First-principles data

| crystal | system | functional | calculated band gap [eV] | lab value |
|---|---|---|---|---|
| clausthalite (PbSe) | (001)-oriented surface, film thickness 18.5 Å | HSE06 | 1.1 | bulk PbSe (cubic, Fm-3m): band gap 0.27 eV (300 K) |